First-principles data

the reaction AlHCl* → AlH* + Cl* on Mo(110) was studied in harmonic transition-state theory on optB88-vdW//rev-vdW-DF2 (remark: the same calculation in rev-vdW-DF2 missed its lab check on barriers; further bonds break past the saddle), where its log10(k_1/s⁻¹), forward step, T = 200 °C equals 8.2, its log10(k_1/s⁻¹), forward step, T = 300 °C equals 8.8, its log10(k_1/s⁻¹), forward step, T = 400 °C equals 9.3 and its log10 of the backward rate constant in site⁻¹ s⁻¹ at 300 °C and unit coverages equals 8.3. CH2CHCHCH2* + O* → CH2CHCCH2* + OH* on Ru(10-15) was studied in harmonic transition-state theory on optB88-vdW//rev-vdW-DF2 (remark: the same calculation in rev-vdW-DF2 missed its lab check on barriers), where its log₁₀(k_1/s⁻¹), forward step, per site with θ = 1 for each adsorbed reactant, T = 200 °C equals -8.1, its log₁₀(k_1/s⁻¹), forward step, per site with θ = 1 for each adsorbed reactant, T = 300 °C equals -4.4, its log₁₀(k_1/s⁻¹), forward step, per site with θ = 1 for each adsorbed reactant, T = 400 °C equals -1.8 and its log10 of the backward rate constant in site⁻¹ s⁻¹ at 300 °C and unit coverages equals 2.2. CO* dissociation to C* and O* on the Co/Si termination of CoSi(100) was studied in harmonic transition-state theory on optB88-vdW//rev-vdW-DF2 (remark: the same calculation in rev-vdW-DF2 missed its lab check on barriers), where its log10(k_1/s⁻¹), forward step, T = 200 °C equals -17.1, its log10(k_1/s⁻¹), forward step, T = 300 °C equals -12.0, its log10(k_1/s⁻¹), forward step, T = 400 °C equals -8.5 and its log10 of the reactive sticking probability at 300 °C equals -10.4. Within harmonic transition-state theory on optB88-vdW//rev-vdW-DF2, POF3(ads) → PF3(ads) + O(ads) on the Rh(211) surface (remark: the same calculation in rev-vdW-DF2 missed its lab check on barriers) is found to have a log10(k_1/s⁻¹), forward step, T = 200 °C of 12.3, a log10(k_1/s⁻¹), forward step, T = 300 °C of 12.4, a log10(k_1/s⁻¹), forward step, T = 400 °C of 12.5, a log10 of the backward rate constant in site⁻¹ s⁻¹ at 300 °C and unit coverages of 6.7 and a log10 of the reactive sticking probability at 300 °C of 0.0. Within harmonic transition-state theory on RPBE//rev-vdW-DF2, SiFCH3* → SiCH3* + F* on the Si-terminated tetragonal MoSi2(112) surface is found to have a log10(k_1/s⁻¹), forward step, T = 200 °C of 5.4, a log10(k_1/s⁻¹), forward step, T = 300 °C of 6.7 and a log10(k_1/s⁻¹), forward step, T = 400 °C of 7.6. the reaction Ti(N(CH3)2)2Cl* → Ti(N(CH3)2)2* + Cl* on Si-terminated C54-TiSi2(111) was studied in harmonic transition-state theory on RPBE//rev-vdW-DF2, where its log10(k_1/s⁻¹), forward step, T = 200 °C equals 7.8, its log10(k_1/s⁻¹), forward step, T = 300 °C equals 8.7, its log10(k_1/s⁻¹), forward step, T = 400 °C equals 9.4 and its log10 of the backward rate constant in site⁻¹ s⁻¹ at 300 °C and unit coverages equals 11.4. Within harmonic transition-state theory on RPBE//rev-vdW-DF2, the reaction acac* → CH3C(CH)O* + CH3CO* on Ir(211) (acac: acetylacetonate) is found to have a log10(k_1/s⁻¹), forward step, T = 200 °C of 6.5, a log10(k_1/s⁻¹), forward step, T = 300 °C of 7.6, a log10(k_1/s⁻¹), forward step, T = 400 °C of 8.5 and a log10 of the backward rate constant in site⁻¹ s⁻¹ at 300 °C and unit coverages of -0.1. Within harmonic transition-state theory on RPBE//rev-vdW-DF2, the reaction NiCl2* + Si* → NiCl* + SiCl* on Ni/Si-terminated NiSi(111) is found to have a log₁₀(k_1/s⁻¹), forward step, per site with θ = 1 for each adsorbed reactant, T = 200 °C of 7.7, a log₁₀(k_1/s⁻¹), forward step, per site with θ = 1 for each adsorbed reactant, T = 300 °C of 8.6, a log₁₀(k_1/s⁻¹), forward step, per site with θ = 1 for each adsorbed reactant, T = 400 °C of 9.2 and a log10 of the backward rate constant in site⁻¹ s⁻¹ at 300 °C and unit coverages of 3.7.